Calculated properties

diamond-cubic Ge, As(Ge)–V(Ge) complex, at the measured lattice, charge 0, spin 1/2, about Cs symmetry, nucleus: Ge with 3 Ge at 2.47 to 2.48 Å, with the most spin by PBEsol on HSE06 geometries (remark: probably depends on the cell's size; sensitive to the k-mesh; rough, as it's sensitive to the k-mesh; the isotropic part lacks core polarization) -> isotropic ⁷³Ge hyperfine coupling a -118 MHz, axial ⁷³Ge hyperfine coupling b (A∥ = a + 2b) -8.38 MHz
hexagonal GeO2, N(O)–N(O) complex, charge -1, spin 1/2, about C1 symmetry, nucleus: Ge with 3 O at 1.74 to 1.76 Å and 1 N at 1.81 Å, 1.81 Å from the atom with the most spin by PBEsol on HSE06 geometries (remark: this charge is never the stable one; the isotropic part lacks core polarization) -> isotropic ⁷³Ge hyperfine coupling a 19.3 MHz, axial ⁷³Ge hyperfine coupling b (A∥ = a + 2b) -0.54 MHz